Simulation summary

1. TiO2 in the rutile structure with Al on 2 of the Ti sites and 1 O site left vacant in 8 formula units, film orientation: (101), biaxial strain: +1%, configuration: lowest-energy found, space group: P1, axes: ideal rutile, single domain, T: 0 K, strain fixed: DFT-PBEsol (remark: the same calculation in r2SCAN+rVV10 missed its lab check; r2SCAN+rVV10 missed a lab check of how strain shifts anatase's soft mode; undoped rutile TiO2 comes out much too soft) polarization induced by 1 MV/cm (normal to the film, in the softer sense) 6.16 μC/cm², energy density stored at 1 MV/cm (normal to the film, in the softer sense) 3.06 J/cm³
2. gas-phase dissociative electron attachment e⁻ + NbF4(NHMe) → NbF3(NHMe) + F⁻: PBE0-D3(BJ)//ωB97X-D3(BJ) (remark: not checked against measurements) thermochemical threshold energy at 0 K 2.02 eV
3. CoSi2 (Fm-3m, no. 225), freestanding NW (wire axis ∥ [110], D = 1.32 nm), 41 atoms/cell, cell formula Co14Si27, 300 K, I ∥ wire axis, site-projected within atomic spheres: DFT-r2SCAN (remark: magnetic here, unlike the bulk, perhaps spuriously; functionals differ widely on its moments; its moments gain little, and may vanish with more k-points; another spin state competes) share of the ballistic conductance (on the undercoordinated atoms) 79.0 %
4. tetragonal (P42/nmc) Hf0.5Zr0.5O2 co-doped with Gd on 6.25% and Ti on 3.12% of the cation sites, with compensating vacancies on 1.56% of the O sites, cell and ions relaxed to zero stress, single Zr15Hf14Gd2TiO63 SQS cell: DFT-r2SCAN (remark: not checked against measurements) shortest edge of the pseudocubic cell 5.098 Å, middle edge of the pseudocubic cell 5.099 Å, longest edge of the pseudocubic cell 5.192 Å
5. a-HfO2 slab with 6.7 surface OH per nm², reaction O-H* + Hf(NMe2)4 → O-Hf(NMe2)3* + HNMe2 (Hf(NMe2)4 = tetrakis(dimethylamido)hafnium) at a full inhibitor layer of aniline (bound by aniline + OH* → C6H6N* + H2O; 4.2 per nm²), less one molecule per cell,, supercell area of 1.19 nm²: ωB97M-V//r2SCAN+rVV10 (remark: not checked against measurements; a surface atom is drawn up, over an unknown barrier; an unconfirmed saddle; one patch of a glass that a learned potential made) transition-state energy (relative to the separated reactants) 0.21 eV, activation barrier (from the adsorbed state) 1.31 eV, shift of the transition-state energy by the inhibitor (inhibited less uninhibited surface, each at its best site) 2.34 eV
6. amorphous Si2N2O functionalized with NH2 at 1.7/nm², OH at 3.4/nm² and NH at 3.4/nm², reaction O-H* + SiMe3(NMe2) → O-SiMe3* + HNMe2 (SiMe3(NMe2) = (dimethylamino)trimethylsilane), 10 Pa gas pressure, 1.18 nm² cell: transition-state theory on HSE06-D3(BJ)//r2SCAN+rVV10 (remark: r2SCAN+rVV10 missed its lab check on sticking probabilities; its edge-sharing tetrahedra may be unusually reactive; one patch of a glass that a learned potential made; the slab has a lower form) log10 of the net rate per site in s⁻¹, ignoring competing reactions (150 °C) -0.5, log10 of the net rate per site in s⁻¹, ignoring competing reactions (250 °C) -0.9, log10 of the net rate per site in s⁻¹, ignoring competing reactions (350 °C) -1.2, log10 of the net rate per site in s⁻¹, ignoring competing reactions (450 °C) -1.4
7. Ir(111) with a quarter monolayer of O adsorbed at fcc hollows in a (2×2) pattern, C atom (bonded to H and 2 C; C-C 1.38 to 1.48 Å) of intact adsorbed MgCp2, surface concentration Γ = 0.98 nm⁻²: r2SCAN ΔSCF on r2SCAN+rVV10 geometries (remark: not checked against measurements; partly dissociated, with a bond stretched by over 18%) core-level C 1s binding-energy shift (relative to C bonded to H, 2 C and Mg in gaseous MgCp2, after adding the adsorbate-free surface's work function) -0.55 eV, initial-state part of the C 1s shift (relative to C bonded to H, 2 C and Mg in gaseous MgCp2, after adding the adsorbate-free surface's work function) 1.99 eV, final-state (screening) part of the C 1s shift (relative to C bonded to H, 2 C and Mg in gaseous MgCp2, after adding the adsorbate-free surface's work function) -2.54 eV
8. dissociative electron attachment to gas-phase CClBr2I yielding Cl⁻ and CBr2I: PBE0-D3(BJ)//ωB97X-D3(BJ) (remark: not checked against measurements) thermochemical threshold energy at 0 K -0.75 eV
9. the aqueous half-reaction [FeCl4]⁻ + e⁻ ⇌ [FeCl4]²⁻: ωB97M-V/C-PCM//B3LYP-D4 with no outer waters and a literature proton hydration energy (remark: the same calculation in ωB97M-V/SMD missed its lab check) standard reduction potential vs SHE 0.95 V
10. 3C-SiC (F-43m), La on Si's site, charge -1, no free-carrier scattering, 1e20 defects/cm³: r2SCAN + T-matrix and Boltzmann transport (remark: this method missed its lab check on dopants that give free carriers; the defect's scattering is probably a little low) mean phonon-defect scattering rate from the force-constant change alone (2 THz) 0.69 ns⁻¹, mean phonon-defect scattering rate from the force-constant change alone (3 THz) 4.5 ns⁻¹, mean phonon-defect scattering rate from the force-constant change alone (4 THz) 26 ns⁻¹, mean phonon-defect scattering rate from the force-constant change alone (6 THz) 370 ns⁻¹, mean phonon-defect scattering rate from the force-constant change alone (8 THz) 150 ns⁻¹, mean phonon-defect scattering rate from the force-constant change alone (12 THz) 54 ns⁻¹
11. H interstitial in amorphous In-Ga-Zn-O (In:Ga:Zn = 2:3:1), mean of the values at the individual sites: DFT-HSE06 (remark: a learned potential made the glass; not checked against measurements; leaves out levels buried in the valence band, so may be too shallow; some of its traps are shallow in r2SCAN, and may ionise in a larger cell) filled Kohn-Sham defect level relative to the conduction band minimum (charge -1, as a hydroxyl beside two trapped electrons) -1.01 eV
12. clean W(110), ordered monolayer of the phosphonic acid C11H25O3P (R-PO(OH)2 → RPO3H* + ½ H2, R = undecyl), coverage 4.04 molecules nm⁻², 2 per surface cell: rev-vdW-DF2 (remark: this kind of calculation missed its lab check) monolayer thickness (from the uncoated surface's top atom to the molecules', not counting H) 13.7 Å